Relaxed structures from a DFT study of Mo on Si's site at the 90° Shockley partial in Si (Fd-3m)

They can include metastable forms and reference structures, such as a clean host or a free molecule. Learned potentials proposed many of the starting structures, and made any amorphous part.

The defect in the dipole's cell (MoSi575, charge -2), relaxed in r2SCAN:
576
Lattice="18.8433 -18.9121 -0.0004 21.0148 18.9121 -0.0003 0 0 15.3992" pbc="T T T"
Si 16.433 -13.011 0.035
Si 23.084 -12.987 0.042
Si 18.651 -12.218 0.032
Si 25.259 -12.147 0.036
Si 11.93 -9.859 0.028
Si 7.476 -6.657 0.048
Si 9.707 -5.788 0.045
Si 35.293 2.736 0.042
Si 30.737 3.324 0.033
Si 32.935 6.656 0.038
Si 26.259 9.053 0.004
Si 28.498 9.856 0.034
Si 15.157 12.176 0.01
Si 21.752 12.208 0.026
Si 17.335 12.995 0.02
Si 23.967 12.996 0.04
Si 20.998 -16.152 0.09
Si 16.504 -15.378 0.064
Si 9.697 -3.371 0.064
Si 5.062 -2.748 0.1
Si 37.813 -0.406 0.108
Si 35.478 0.359 0.075
Si 8.646 2.898 0.126
Si 4.333 3.57 0.095
Si 30.716 5.765 0.058
Si 17.228 15.343 0.054
Si 23.865 15.357 0.077
Si 19.397 16.161 0.062
Si 2.465 0.4 0.174
Si 4.726 -0.393 0.252
Si 9.091 0.62 0.529
Si 30.763 -0.27 0.866
Si 11.362 0.628 1.424
Si 28.684 -0.655 1.714
Si 15.75 -0.398 1.696
Si 26.407 -3.631 1.827
Si 13.153 -3.475 1.824
Si 19.907 -3.545 1.839
Si 32.783 -3.485 1.827
Si 28.613 -2.967 1.81
Si 15.455 -2.744 1.823
Si 22.143 -2.741 1.836
Si 22.395 -0.387 1.797
Si 18.015 0.389 1.765
Si 24.64 0.407 1.769
Si 18.291 2.738 1.82
Si 11.776 2.911 1.784
Si 20.529 3.542 1.84
Si 13.992 3.596 1.804
Si 14.053 5.936 1.841
Si 21.939 -9.857 1.918
Si 15.293 -9.842 1.924
Si 28.528 -9.784 1.865
Si 17.524 -9.058 1.915
Si 24.134 -9.053 1.91
Si 30.746 -6.762 1.852
Si 17.562 -6.695 1.877
Si 24.152 -6.715 1.875
Si 26.353 -5.955 1.853
Si 13.087 -5.857 1.878
Si 19.795 -5.905 1.872
Si 32.886 -5.857 1.888
Si 24.968 2.751 1.856
Si 27.263 3.496 1.865
Si 20.637 5.901 1.87
Si 27.338 5.871 1.907
Si 16.261 6.701 1.863
Si 22.871 6.693 1.885
Si 9.688 6.81 1.859
Si 16.279 9.047 1.892
Si 22.902 9.057 1.915
Si 11.91 9.831 1.861
Si 18.479 9.848 1.907
Si 25.134 9.845 1.932
Si 18.437 12.202 1.937
Si 17.662 -16.152 1.993
Si 19.865 -15.362 2.002
Si 13.085 -13.017 1.965
Si 19.771 -13.005 1.962
Si 15.31 -12.212 1.957
Si 21.97 -12.21 1.959
Si 10.814 -9.03 1.954
Si 10.829 -6.624 1.958
Si 6.32 -5.886 1.977
Si 6.245 -3.514 2.01
Si 34.963 -2.753 1.984
Si 8.466 -2.648 2.024
Si 38.932 0.393 2.032
Si 31.939 2.701 2.042
Si 5.436 2.771 2.029
Si 34.17 3.525 1.991
Si 7.565 3.665 2.037
Si 7.51 5.998 1.966
Si 29.599 6.63 1.961
Si 29.608 9.031 1.964
Si 25.108 12.216 1.96
Si 20.632 13.004 1.95
Si 20.52 15.363 1.983
Si 22.719 16.152 2.002
Si 1.355 -0.404 2.068
Si 34.548 -0.414 2.111
Si 5.804 0.424 2.195
Si 8.084 -0.31 2.385
Si 32.291 0.385 2.465
Si 12.38 -0.304 3.421
Si 14.677 0.404 3.599
Si 12.029 -2.646 3.741
Si 19.08 -0.405 3.707
Si 25.656 -0.4 3.706
Si 21.33 0.404 3.729
Si 27.895 0.351 3.654
Si 15 2.748 3.722
Si 17.226 3.53 3.748
Si 10.772 3.763 3.733
Si 18.636 -9.847 3.846
Si 25.227 -9.825 3.84
Si 14.168 -9.052 3.847
Si 20.851 -9.055 3.839
Si 27.425 -9.046 3.796
Si 14.2 -6.671 3.808
Si 20.884 -6.696 3.804
Si 27.43 -6.727 3.782
Si 29.65 -6.044 3.776
Si 16.455 -5.905 3.798
Si 23.098 -5.895 3.798
Si 29.65 -3.738 3.76
Si 16.557 -3.542 3.756
Si 23.2 -3.539 3.769
Si 18.819 -2.756 3.761
Si 25.421 -2.756 3.752
Si 28.373 2.684 3.796
Si 21.61 2.754 3.769
Si 23.869 3.547 3.783
Si 17.329 5.886 3.779
Si 23.974 5.91 3.813
Si 10.781 6.069 3.772
Si 13 6.749 3.769
Si 19.545 6.689 3.798
Si 26.227 6.682 3.832
Si 19.575 9.048 3.825
Si 13.003 9.071 3.784
Si 21.79 9.846 3.842
Si 15.189 9.877 3.798
Si 15.143 12.227 3.806
Si 20.994 -16.154 3.932
Si 16.542 -15.355 3.922
Si 16.448 -12.994 3.887
Si 23.078 -12.994 3.89
Si 18.664 -12.208 3.883
Si 25.252 -12.159 3.885
Si 11.928 -9.854 3.88
Si 7.475 -6.652 3.9
Si 9.708 -5.787 3.894
Si 9.698 -3.37 3.914
Si 31.776 -2.843 3.876
Si 5.064 -2.746 3.943
Si 35.342 2.762 3.928
Si 30.719 3.393 3.939
Si 4.329 3.565 3.941
Si 30.705 5.805 3.91
Si 32.944 6.658 3.893
Si 26.257 9.061 3.858
Si 28.496 9.863 3.886
Si 21.754 12.208 3.868
Si 17.334 13.008 3.86
Si 23.969 12.998 3.886
Si 17.229 15.361 3.898
Si 23.868 15.359 3.919
Si 19.407 16.164 3.915
Si 37.909 -0.393 3.992
Si 2.458 0.399 3.996
Si 35.639 0.4 4.018
Si 8.645 2.901 3.975
Si 4.722 -0.391 4.083
Si 31.3 -0.594 4.426
Si 9.088 0.622 4.377
Si 11.359 0.63 5.272
Si 29.054 -0.608 5.396
Si 15.752 -0.397 5.555
Si 18.019 0.388 5.631
Si 11.775 2.913 5.632
Si 28.523 -9.796 5.717
Si 30.741 -6.782 5.709
Si 17.562 -6.694 5.73
Si 24.17 -6.695 5.728
Si 13.088 -5.854 5.73
Si 19.795 -5.904 5.727
Si 26.375 -5.926 5.707
Si 26.437 -3.589 5.684
Si 13.153 -3.474 5.676
Si 19.906 -3.545 5.694
Si 28.65 -2.901 5.671
Si 15.456 -2.743 5.676
Si 22.141 -2.741 5.695
Si 22.394 -0.389 5.663
Si 24.639 0.407 5.651
Si 18.291 2.737 5.674
Si 24.97 2.753 5.709
Si 20.528 3.54 5.698
Si 27.271 3.498 5.731
Si 13.99 3.599 5.653
Si 14.052 5.939 5.69
Si 20.637 5.899 5.722
Si 16.259 6.708 5.697
Si 22.87 6.694 5.742
Si 9.685 6.8 5.71
Si 16.278 9.055 5.714
Si 11.907 9.814 5.713
Si 18.48 9.848 5.748
Si 13.087 -13.018 5.824
Si 19.784 -12.995 5.814
Si 15.315 -12.213 5.81
Si 21.982 -12.2 5.81
Si 15.294 -9.842 5.777
Si 21.949 -9.845 5.769
Si 17.526 -9.058 5.767
Si 10.816 -9.025 5.808
Si 24.145 -9.038 5.762
Si 10.829 -6.62 5.809
Si 32.92 -5.968 5.768
Si 6.317 -5.881 5.827
Si 32.85 -3.634 5.795
Si 34.988 -2.761 5.841
Si 27.336 5.875 5.76
Si 7.505 5.993 5.817
Si 29.596 6.64 5.825
Si 29.608 9.042 5.816
Si 22.902 9.059 5.767
Si 25.132 9.848 5.786
Si 18.442 12.202 5.774
Si 25.106 12.219 5.81
Si 20.64 12.999 5.795
Si 20.537 15.356 5.827
Si 22.733 16.15 5.849
Si 17.691 -16.141 5.852
Si 19.887 -15.351 5.855
Si 6.242 -3.509 5.859
Si 8.465 -2.646 5.872
Si 1.413 -0.4 5.922
Si 39.026 0.411 5.893
Si 31.954 2.658 5.891
Si 5.429 2.769 5.878
Si 34.177 3.521 5.854
Si 7.56 3.661 5.886
Si 34.617 -0.412 5.994
Si 5.79 0.421 6.04
Si 8.076 -0.309 6.231
Si 32.336 0.317 6.265
Si 12.372 -0.303 7.269
Si 28.09 0.318 7.411
Si 14.666 0.406 7.447
Si 25.788 -0.393 7.52
Si 27.426 -9.046 7.647
Si 27.434 -6.725 7.635
Si 29.653 -6.045 7.63
Si 29.66 -3.74 7.614
Si 16.56 -3.54 7.61
Si 23.22 -3.527 7.622
Si 18.825 -2.753 7.618
Si 25.444 -2.737 7.608
Si 12.025 -2.645 7.59
Si 19.1 -0.403 7.572
Si 21.364 0.4 7.606
Si 28.41 2.669 7.641
Si 14.996 2.75 7.57
Si 21.619 2.754 7.625
Si 17.22 3.538 7.594
Si 23.882 3.54 7.645
Si 10.77 3.759 7.584
Si 17.324 5.895 7.621
Si 10.778 6.065 7.624
Si 12.997 6.745 7.622
Si 19.542 6.691 7.645
Si 13.002 9.067 7.641
Si 16.458 -12.988 7.74
Si 23.081 -12.992 7.743
Si 18.672 -12.202 7.735
Si 25.254 -12.157 7.737
Si 11.932 -9.849 7.732
Si 18.642 -9.841 7.697
Si 25.229 -9.823 7.691
Si 14.172 -9.049 7.699
Si 20.857 -9.048 7.691
Si 14.202 -6.668 7.66
Si 20.894 -6.689 7.656
Si 7.473 -6.649 7.749
Si 16.458 -5.903 7.651
Si 23.11 -5.885 7.651
Si 9.706 -5.785 7.745
Si 23.977 5.906 7.668
Si 26.231 6.676 7.692
Si 19.575 9.047 7.669
Si 26.257 9.058 7.711
Si 15.208 9.818 7.651
Si 21.788 9.847 7.691
Si 28.494 9.866 7.738
Si 15.185 12.144 7.671
Si 21.755 12.207 7.719
Si 17.354 12.987 7.707
Si 23.969 12.998 7.738
Si 17.26 15.338 7.744
Si 20.998 -16.152 7.791
Si 16.557 -15.349 7.775
Si 9.694 -3.369 7.764
Si 31.802 -2.901 7.76
Si 5.066 -2.746 7.796
Si 37.989 -0.395 7.825
Si 35.758 0.409 7.847
Si 35.363 2.761 7.785
Si 8.642 2.899 7.825
Si 30.743 3.39 7.787
Si 4.332 3.567 7.795
Si 30.721 5.804 7.758
Si 32.954 6.664 7.751
Si 23.871 15.358 7.772
Si 19.433 16.154 7.758
Si 4.73 -0.391 7.946
Si 2.471 0.401 7.868
Si 9.081 0.619 8.227
Si 31.368 -0.637 8.252
Si 11.353 0.627 9.123
Si 29.148 -0.594 9.27
Si 15.742 -0.395 9.398
Si 26.464 -3.574 9.538
Si 13.15 -3.473 9.524
Si 19.923 -3.538 9.545
Si 28.681 -2.879 9.527
Si 15.451 -2.742 9.524
Si 22.166 -2.734 9.55
Si 22.492 -0.389 9.518
Si 18.002 0.396 9.47
Si 24.796 0.386 9.516
Si 18.286 2.746 9.521
Si 11.771 2.909 9.483
Si 20.526 3.547 9.545
Si 13.987 3.596 9.503
Si 14.051 5.934 9.541
Si 15.3 -9.837 9.629
Si 21.952 -9.843 9.621
Si 28.524 -9.793 9.57
Si 17.531 -9.053 9.619
Si 24.149 -9.032 9.613
Si 30.742 -6.769 9.571
Si 17.57 -6.69 9.581
Si 24.181 -6.687 9.579
Si 32.95 -6.036 9.604
Si 13.086 -5.854 9.579
Si 19.806 -5.898 9.578
Si 26.387 -5.913 9.559
Si 32.912 -3.722 9.622
Si 25.004 2.743 9.562
Si 27.302 3.469 9.589
Si 20.633 5.906 9.572
Si 27.352 5.854 9.61
Si 16.262 6.691 9.553
Si 22.867 6.697 9.591
Si 9.685 6.802 9.562
Si 16.288 9.03 9.578
Si 22.899 9.061 9.617
Si 11.904 9.824 9.568
Si 18.485 9.835 9.597
Si 25.131 9.847 9.637
Si 18.452 12.184 9.625
Si 20.643 12.995 9.648
Si 17.682 -16.149 9.714
Si 19.88 -15.354 9.71
Si 13.101 -13.016 9.679
Si 19.782 -12.996 9.668
Si 15.323 -12.208 9.662
Si 21.981 -12.198 9.662
Si 10.816 -9.023 9.658
Si 10.828 -6.619 9.658
Si 6.316 -5.883 9.679
Si 6.241 -3.511 9.713
Si 35.021 -2.784 9.673
Si 8.463 -2.647 9.725
Si 31.977 2.678 9.743
Si 5.433 2.77 9.732
Si 34.194 3.523 9.713
Si 7.562 3.662 9.738
Si 7.507 5.994 9.668
Si 29.605 6.636 9.676
Si 29.61 9.038 9.661
Si 25.105 12.219 9.662
Si 20.541 15.352 9.683
Si 22.734 16.15 9.703
Si 1.404 -0.401 9.789
Si 34.758 -0.419 9.787
Si 39.01 0.401 9.777
Si 5.794 0.422 9.9
Si 32.533 0.356 9.965
Si 8.077 -0.31 10.087
Si 12.371 -0.304 11.12
Si 14.666 0.406 11.297
Si 12.025 -2.646 11.441
Si 19.091 -0.4 11.395
Si 25.948 -0.411 11.422
Si 28.353 0.275 11.428
Si 21.351 0.403 11.41
Si 14.996 2.749 11.421
Si 17.22 3.538 11.449
Si 10.77 3.758 11.434
Si 18.64 -9.847 11.549
Si 25.238 -9.813 11.542
Si 14.171 -9.047 11.549
Si 20.857 -9.049 11.542
Si 27.435 -9.027 11.497
Si 14.202 -6.668 11.508
Si 20.901 -6.689 11.506
Si 27.454 -6.701 11.488
Si 29.667 -5.983 11.49
Si 16.456 -5.902 11.498
Si 23.119 -5.881 11.503
Si 29.687 -3.66 11.497
Si 16.558 -3.539 11.454
Si 23.244 -3.523 11.474
Si 31.888 -2.943 11.539
Si 18.82 -2.751 11.458
Si 25.478 -2.733 11.472
Si 28.464 2.654 11.499
Si 21.621 2.755 11.464
Si 23.886 3.54 11.482
Si 17.324 5.894 11.483
Si 23.98 5.904 11.511
Si 10.778 6.063 11.474
Si 12.997 6.743 11.471
Si 19.541 6.694 11.5
Si 26.236 6.668 11.535
Si 13.002 9.064 11.491
Si 19.572 9.051 11.529
Si 15.21 9.81 11.508
Si 21.787 9.847 11.545
Si 15.187 12.131 11.538
Si 20.999 -16.153 11.643
Si 16.525 -15.369 11.631
Si 16.445 -13.004 11.595
Si 23.083 -12.988 11.593
Si 18.661 -12.21 11.587
Si 25.257 -12.15 11.587
Si 11.934 -9.848 11.58
Si 7.474 -6.654 11.599
Si 9.705 -5.787 11.595
Si 9.694 -3.37 11.615
Si 4.333 3.569 11.646
Si 30.733 5.796 11.599
Si 32.953 6.669 11.598
Si 26.259 9.052 11.557
Si 28.497 9.859 11.587
Si 21.753 12.207 11.575
Si 17.358 12.967 11.55
Si 23.967 12.998 11.591
Si 17.266 15.309 11.589
Si 23.866 15.358 11.628
Si 19.426 16.148 11.611
Si 5.062 -2.747 11.65
Si 37.931 -0.408 11.703
Si 2.465 0.399 11.729
Si 35.329 2.722 11.663
Si 8.643 2.898 11.676
Si 30.771 3.389 11.672
Si 4.726 -0.392 11.802
Si 35.67 0.353 11.783
Si 31.969 -0.647 12.001
Si 9.084 0.619 12.08
Si 11.356 0.628 12.974
Si 15.749 -0.397 13.245
Si 22.433 -0.388 13.322
Si 18.014 0.392 13.313
Si 24.701 0.39 13.282
Si 11.774 2.91 13.334
Si 28.521 -9.797 13.417
Si 30.735 -6.778 13.415
Si 17.562 -6.697 13.427
Si 24.196 -6.677 13.43
Si 13.087 -5.855 13.428
Si 19.795 -5.904 13.421
Si 26.404 -5.886 13.412
Si 13.152 -3.474 13.374
Si 19.911 -3.544 13.385
Si 26.519 -3.542 13.396
Si 28.727 -2.77 13.422
Si 15.453 -2.742 13.372
Si 22.148 -2.738 13.383
Si 29.462 -0.492 13.448
Si 18.29 2.742 13.37
Si 24.997 2.738 13.397
Si 20.528 3.544 13.389
Si 27.303 3.463 13.424
Si 13.989 3.597 13.354
Si 14.052 5.936 13.392
Si 20.636 5.903 13.421
Si 16.26 6.702 13.413
Si 22.87 6.695 13.437
Si 9.683 6.8 13.41
Si 16.28 9.046 13.446
Si 11.898 9.818 13.414
Si 13.066 -13.059 13.521
Si 19.781 -12.998 13.516
Si 15.29 -12.23 13.509
Si 21.98 -12.197 13.511
Si 15.289 -9.854 13.476
Si 21.956 -9.84 13.47
Si 17.519 -9.063 13.466
Si 10.815 -9.027 13.507
Si 24.154 -9.024 13.462
Si 10.828 -6.622 13.507
Si 32.929 -6.033 13.46
Si 6.318 -5.886 13.529
Si 32.88 -3.73 13.499
Si 35.008 -2.827 13.499
Si 34.341 -0.554 13.547
Si 34.061 3.469 13.539
Si 27.354 5.848 13.453
Si 7.506 5.992 13.518
Si 29.611 6.623 13.521
Si 29.612 9.026 13.51
Si 22.9 9.059 13.467
Si 18.479 9.847 13.458
Si 25.132 9.845 13.483
Si 18.439 12.199 13.491
Si 25.106 12.217 13.511
Si 20.636 12.997 13.504
Si 20.527 15.353 13.54
Si 17.677 -16.153 13.557
Si 19.876 -15.356 13.558
Si 6.242 -3.513 13.563
Si 8.464 -2.648 13.576
Si 1.387 -0.404 13.647
Si 38.984 0.395 13.629
Si 31.891 2.392 13.564
Si 5.432 2.768 13.581
Si 7.562 3.66 13.588
Si 22.723 16.149 13.559
Si 5.795 0.421 13.751
Si 8.079 -0.31 13.938
Mo 31.883 -0.029 14.239
Si 12.377 -0.304 14.969
Si 27.945 0.311 15.131
Si 14.672 0.404 15.145
Si 31.851 -2.519 15.236
Si 19.093 -0.403 15.244
Si 25.686 -0.407 15.225
Si 27.44 -9.018 15.344
Si 27.467 -6.69 15.332
Si 29.685 -5.963 15.331
Si 16.455 -5.904 15.346
Si 23.097 -5.896 15.344
Si 29.783 -3.643 15.304
Si 16.559 -3.541 15.303
Si 23.207 -3.542 15.312
Si 18.822 -2.754 15.306
Si 25.423 -2.753 15.297
Si 12.027 -2.646 15.29
Si 21.351 0.402 15.255
Si 14.999 2.749 15.27
Si 21.618 2.754 15.311
Si 17.223 3.536 15.298
Si 23.881 3.539 15.321
Si 10.772 3.761 15.285
Si 17.326 5.892 15.333
Si 10.78 6.066 15.323
Si 12.998 6.746 15.321
Si 19.543 6.692 15.349
Si 13 9.067 15.338
Si 18.631 -9.855 15.394
Si 25.242 -9.809 15.39
Si 14.166 -9.052 15.395
Si 20.846 -9.058 15.387
Si 14.201 -6.671 15.356
Si 20.884 -6.7 15.35
Si 28.397 2.642 15.368
Si 23.98 5.903 15.357
Si 26.235 6.671 15.374
Si 19.573 9.051 15.379
Si 15.197 9.841 15.376
Si 21.788 9.847 15.394
